crystal & symmetry & method & D(E) averaged from about 0.2 eV below to about 0.2 eV above EF [states/eV per atom] \\
\hline
Mg3AuCu2 & P-3m1 & DFT-LDA & 0.297 \\
CaLiIn5 & P4/mmm & rSCAN & 0.450 \\